## C15 TiCo<sub>2</sub> (Fd-3m, no. 227), Ni<sub>Co</sub> defect, 1 in every 16 substituted
DFT (r2SCAN) results
N(E) within ~0.4 eV of E<sub>F</sub>: 1.314 states/eV per atom

## Ti<sub>5</sub>NbN<sub>6</sub> (P-3m1, no. 164)
DFT (r2SCAN) results
N(E) within ~0.4 eV of E<sub>F</sub>: 0.421 states/eV per atom

## Ga<sub>4</sub>Al<sub>2</sub>N<sub>4</sub>SbP (Cm, no. 8)
DFT-PBE results
remark: doubtful
N(E) within ~0.4 eV of E<sub>F</sub>: 0.120 states/eV per atom

## Rh<sub>2</sub>Al<sub>5</sub> (P6<sub>3</sub>/mmc, no. 194), Ir<sub>Rh</sub> defect (9-fold site), 1 in every 8 substituted
DFT-PBEsol results
N(E) within ~0.4 eV of E<sub>F</sub>: 0.177 states/eV per atom